Computed values

We ran r2SCAN on Ta2NbWCo2 in Fmm2 and found that its lattice parameter a is 4.912 Å, its unit-cell parameter b is 8.617 Å, its c-axis lattice parameter is 8.486 Å, its calculated density is 13.99 g/cm³, its avg. NN distance r_NN is 2.539 Å and its average distance d_avg from W to the 15 nearest atoms is 2.949 Å.
When a Cd substitutional on Sb in Hf2Sb in I4/mmm (1 in 16) is calculated with r2SCAN, the lattice parameter a is 3.685 Å, the c-axis lattice parameter is 9.563 Å, the doped-site bond distance d_avg, averaged over the 10 nearest neighbours is 3.068 Å and the relative change in volume per atom is -0.150 %.
When Y4AuAsSe2 in P2/m is calculated with r2SCAN, the lattice parameter a is 7.137 Å, the unit-cell parameter b is 4.054 Å and the c-axis lattice parameter is 7.218 Å.
When a Sn substitutional on Zr in YZr2N3 in P-3m1 (1 in 8) is calculated with r2SCAN, the lattice parameter a is 3.337 Å, the c-axis lattice parameter is 8.139 Å, the doped-site bond distance d_avg, averaged over the 6 nearest neighbours is 2.432 Å and the relative change in volume per atom is 2.410 %.
When Ag substituting for In (11-fold site) in Pd2In3 in P-3m1 (1 in 27) is calculated with r2SCAN (remark: doubtful: the k-mesh, or the interpolation on it, may be too coarse), the lattice parameter a is 4.546 Å and the c-axis lattice parameter is 5.563 Å.
When a Si substitutional on Ga in LaRu2Ga3 in P6/mmm (1 in 18) is calculated with r2SCAN, the lattice parameter a is 5.525 Å, the c-axis lattice parameter is 4.047 Å, the doped-site bond distance d_avg, averaged over the 8 nearest neighbours is 2.603 Å and the relative change in volume per atom is -0.223 %.
When a Pt substitutional on Fe in awaruite (Ni3Fe) (1 in 8) is calculated with r2SCAN, the lattice parameter a is 3.529 Å, the doped-site bond distance d_avg, averaged over the 12 nearest neighbours is 2.542 Å and the relative change in volume per atom is 1.311 %.
When Pd2SeS3 in P21 is calculated with rVV10, the lattice parameter a is 5.768 Å, the unit-cell parameter b is 5.681 Å, the c-axis lattice parameter is 7.484 Å, the calculated density is 5.255 g/cm³, the avg. NN distance r_NN is 2.260 Å and the angle between the a and c axes of the conventional cell is 90.64 degrees.
We ran r2SCAN on a C substitutional on N (1-fold site) in LiN3 in R-3m (1 in 24) and found that its lattice parameter a is 3.218 Å, its c-axis lattice parameter is 14.44 Å, its mean distance between the dopant and the closest atom is 1.211 Å and its relative change in volume per atom is -0.019 %.
When Ta3Nb4Co6 in R-3m is calculated with PBEsol, the lattice parameter a is 4.922 Å, the c-axis lattice parameter is 25.74 Å, the calculated density is 11.70 g/cm³, the avg. NN distance r_NN is 2.514 Å and the shortest nearest-neighbor distance is 2.403 Å.
We ran r2SCAN on Ca3Pd2Ga3Ge in P-62m and found that its lattice parameter a is 7.323 Å, its c-axis lattice parameter is 3.963 Å, its calculated density is 5.548 g/cm³, its avg. NN distance r_NN is 2.819 Å and its shortest nearest-neighbor distance is 2.738 Å.
When LaCrF6 in Fm-3m is calculated with PBEsol, the lattice parameter a is 8.422 Å.
We ran r2SCAN on Hf3Ge in P1 and found that its lattice parameter a is 5.434 Å, its unit-cell parameter b is 8.200 Å and its c-axis lattice parameter is 8.200 Å.
When NbMoSe3Te in Imm2 is calculated with r2SCAN+D3(BJ), the lattice parameter a is 3.438 Å, the unit-cell parameter b is 26.46 Å, the c-axis lattice parameter is 5.952 Å, the calculated density is 6.789 g/cm³, the avg. NN distance r_NN is 2.591 Å and the average distance d_avg from Nb to the 6 nearest atoms is 2.592 Å.
When a W substitutional on Nb in NbIr in P4/mmm (4.17% W) is calculated with r2SCAN, the lattice parameter a is 2.858 Å, the c-axis lattice parameter is 3.869 Å, the doped-site bond distance d_avg, averaged over the 12 nearest neighbours is 2.781 Å and the relative change in volume per atom is -0.243 %.
We ran r2SCAN on La2O in P4/mmm and found that its lattice parameter a is 3.682 Å and its c-axis lattice parameter is 5.108 Å.
We ran PBEsol on Mn2Ag2AlS6 in C2/m and found that its lattice parameter a is 5.818 Å, its unit-cell parameter b is 10.13 Å, its c-axis lattice parameter is 7.541 Å, its calculated density is 4.265 g/cm³, its avg. NN distance r_NN is 2.309 Å and its angle between the a and c axes of the conventional cell is 107.3 degrees.
We ran r2SCAN on V4Co5Sb5 in I-4 and found that its lattice parameter a is 9.026 Å and its c-axis lattice parameter is 5.747 Å.
When a P substitutional on O (4-fold site) in BaNb4O6 in Cmmm (1 in 18) is calculated with r2SCAN, the lattice parameter a is 6.069 Å, the unit-cell parameter b is 6.052 Å, the c-axis lattice parameter is 8.114 Å, the doped-site bond distance d_avg, averaged over the 4 nearest neighbours is 2.292 Å and the relative change in volume per atom is 3.194 %.
When Ti4InGeN2 in P-6m2 is calculated with r2SCAN, the lattice parameter a is 3.048 Å and the c-axis lattice parameter is 13.44 Å.
When a Si substitutional on Ga (site 3 of 7) in Ga7P2As4Sb in R3m (1 in 21) is calculated with r2SCAN, the lattice parameter a is 4.018 Å, the c-axis lattice parameter is 68.83 Å, the doped-site bond distance d_avg, averaged over the 4 nearest neighbours is 2.501 Å and the relative change in volume per atom is 0.398 %.
We ran PBEsol on a Pb substitutional on Si (5-fold site) in Mg5Si3 in I4/mcm (16.7% Pb) and found that its lattice parameter a is 6.895 Å, its c-axis lattice parameter is 13.53 Å, its mean distance between the dopant and the closest atom is 2.652 Å and its relative change in volume per atom is 4.836 %.
When a Ta substitutional on Ti in TiAl7 in P2/m (1 in 4) is calculated with r2SCAN, the lattice parameter a is 4.926 Å, the unit-cell parameter b is 2.859 Å, the c-axis lattice parameter is 9.216 Å, the doped-site bond distance d_avg, averaged over the 12 nearest neighbours is 2.831 Å and the relative change in volume per atom is 0.164 %.
When a Sr substitutional on Ba (4-fold site) in Ba5Ga2Sb in Fmmm (1 in 20) is calculated with r2SCAN, the lattice parameter a is 12.35 Å, the unit-cell parameter b is 12.36 Å, the c-axis lattice parameter is 16.82 Å, the doped-site bond distance d_avg, averaged over the 4 nearest neighbours is 3.533 Å and the relative change in volume per atom is -0.403 %.